## triclinic NaPr(SeO4)2 (space group P-1, no. 2)
r2SCAN results
nearest neighbours (Se–O): 1.63 Å
nearest neighbours (Pr–O): 2.40 Å
nearest neighbours (Na–O): 2.41 Å